Computed values

Within PBE+D3(BJ), the (10-11) face of B$_6$P (R-3m) (film thickness 9.5 Å) (remark: doubtful: it includes the strain energy of another functional's geometry) is found to have a surface energy σ of 3.7 J m-2.